tetragonal (P42/nmc) Hf0.5Zr0.5O2 with Er on 6.25% of the cation sites and compensating vacancies on 1.56% of the O sites, clamped to the polar phase's (111) plane at +2% biaxial strain, in its own lowest orientation, one quasi-random Hf15Zr15Er2O63 cell by r2SCAN+rVV10 (remark: the tetragonal cell is distorted, and is tetragonal only on average) → average in-plane normal stress, (σ1 + σ2)/2, tension positive 3.4 GPa